Simulation summary

| Crystal | Space group | Case | Theory | Remark | Result |
|---|---|---|---|---|---|
| h-BN | - | Mg_B–Mg_B center, at the measured lattice, charge -1, spin 1/2, about C1 symmetry, nucleus: Mg with 4 N at 1.92 to 2.27 Å, part of the defect, 1.92 Å from the atom with the most spin | DD-PBE0 on HSE06 geometries | this charge is never the stable one; the sign means little, as η is near 1 | C_Q(²⁵Mg) 11.1 MHz |
| 4H-SiC | P63mc | B on Si's site next to Mg on Si's site, 4H polytype, charge -1, spin 1, on the quasi-cubic site of Si and the quasi-cubic site of Si, about C1 symmetry, nucleus: Mg with 4 C at 2.08 to 2.16 Å, part of the defect, 2.16 Å from the atom with the most spin | r2SCAN on HSE06 geometries | the ground state is unsure | C_Q(²⁵Mg) -12.0 MHz; Voronoi spin population of the atom 0.107 electrons |